{"compound": "monoclinic hafnia", "space_group": "P21/c, no. 14", "system": "substitutional vanadium impurity at the Hf site, 0 charge state, S = 1/2, symmetry close to C1", "method": "r2SCAN on HSE06 geometries", "net spin magnetization summed over all Hf sites [electrons]": 0.02, "net spin magnetization summed over all O sites [electrons]": -0.04, "net spin magnetization summed over all V sites [electrons]": 1.02}
{"compound": "ordered Hf0.5Zr0.5O2", "space_group": "Pc, no. 7", "system": "La–Ti defect pair (La_Zr–Ti_Hf), polar orthorhombic polymorph, (001) planes occupied alternately by hafnium and zirconium, defect with net charge -2, electron spin 1/2 and symmetry close to C1", "method": "r2SCAN on HSE06 geometries", "net spin magnetization summed over all Hf sites [electrons]": 0.02, "net spin magnetization summed over all La sites [electrons]": 0.00, "net spin magnetization summed over all O sites [electrons]": 0.08, "net spin magnetization summed over all Ti sites [electrons]": 0.87, "net spin magnetization summed over all Zr sites [electrons]": 0.03}